DFT results

r2SCAN+rVV10 predicts that Cs3BrCl2 (P-3m1) has a principal EFG component V_zz at the Br site of 0.73 ×10²¹ V/m², a bromine electric field gradient (EFG) asymmetry parameter of 0.00, a magnitude of C_Q(Br) of 5.48 MHz, a frequency of the uppermost Br NQR line of 2.74 MHz, a principal EFG component V_zz at the Cl site of -0.134 ×10²¹ V/m² and a chlorine electric field gradient (EFG) asymmetry parameter of 0.00.
r2SCAN+rVV10 predicts that K3YBi2Te6 (C2/m) has a principal EFG component V_zz at the Y site of 0.98 ×10²¹ V/m², an yttrium electric field gradient (EFG) asymmetry parameter of 0.16, a principal EFG component V_zz at the Bi site of -2.46 ×10²¹ V/m², a bismuth electric field gradient (EFG) asymmetry parameter of 0.02, a magnitude of C_Q(Bi) of 25.1 MHz and a frequency of the uppermost Bi NQR line of 4.19 MHz.